PaHCl (R$\bar{3}$m, #166) was studied in r2SCAN+rVV10, where its ρλ figure of merit along the worst transport axis equals 575 ×10⁻¹⁶ Ω m² and its spin polarisation of the current equals -2 %.
Tl$_{2}$TaSCl$_{5}$ (I4mm, #107) was studied in r2SCAN+rVV10, where its energy separation between the two highest valence bands equals 0.01 eV.